DFT results

We ran LAK on r²SCAN geometries on an H atom (neighbours Ga at 1.73 Å (which has 2 O), Zn at 1.78 Å (4 O), Zn at 2.24 Å (4 O); nearest O at 2.66 and 2.67 Å) at an O vacancy holding one H (charge 0; as H on metal; the missing O was bonded to 1 Ga and 2 Zn; nearest metals Zn at 1.6 Å, Zn at 1.8 Å, Ga at 2.2 Å, Zn at 3.3 Å and Ga at 3.3 Å) in amorphous InGaZnO4 of low density (5.53 g/cm³) (remark: a learned potential made the glass; this form is never the stable one in HSE06) and found that its local s spin magnetization inside the PAW sphere is 0.024 electrons.

We ran HSE06 on r²SCAN geometries on an O atom (neighbours Ga at 1.89 Å (which has 3 O), Zn at 1.94 Å (4 O), Zn at 2.08 Å (4 O), Zn at 2.18 Å (4 O); 3.07 Å from the defect) at an O vacancy holding one H (charge 0; as H on metal; the missing O was bonded to 2 Ga and 1 Zn; nearest metals Ga at 1.8 Å, Ga at 1.8 Å, Zn at 1.9 Å, Zn at 3.3 Å and Zn at 3.4 Å) in amorphous Ga-Zn-O with Ga:Zn = 1:5 (remark: a learned potential made the glass; it may ionize in a larger cell; this form is never the stable one in HSE06) and found that its local s spin magnetization inside the PAW sphere is 0.007 electrons and its on-site p spin magnetisation within the PAW radius is 0.052 electrons.

We ran LAK on r²SCAN geometries on a Ga atom (neighbours O at 1.85, 1.86, 1.88 and 1.88 Å; nearest metal Ga at 3.13 Å; 4.32 Å from the defect) at an O vacancy holding one H (charge 0; as H on metal; the missing O was bonded to 2 Ga and 2 Zn; nearest metals Zn at 1.9 Å, Ga at 2.0 Å, Zn at 2.4 Å, Ga at 2.4 Å and Zn at 3.4 Å) in amorphous Ga-Zn-O with Ga:Zn = 2:1 (remark: a learned potential made the glass; it may ionize in a larger cell; this form is never the stable one in HSE06) and found that its local s spin magnetization inside the PAW sphere is 0.007 electrons, its on-site p spin magnetisation within the PAW radius is 0.003 electrons and its d contribution to the atomic spin moment inside the PAW sphere is 0.001 electrons.

When an In atom (neighbours O at 2.09, 2.11, 2.15, 2.17 and 2.34 Å; nearest metal Ga at 3.04 Å; 4.83 Å from the defect) at an O vacancy with two H 2.4 and 2.7 Å away (charge +1; as H2; the missing O was bonded to 1 In, 1 Ga and 1 Zn; the metals nearest to the vacant site are Ga at 2.0 Å, Zn at 2.0 Å, In at 2.9 Å, Ga at 3.1 Å and Ga at 3.2 Å) in amorphous In-Ga-Zn oxide (In:Ga:Zn = 1:2:1) is calculated with LAK on r²SCAN geometries (remark: a learned potential made the glass; this form is never the stable one in HSE06), the local s spin magnetization inside the PAW sphere is 0.003 electrons, the on-site p spin magnetisation within the PAW radius is 0.000 electrons and the d contribution to the atomic spin moment inside the PAW sphere is 0.000 electrons.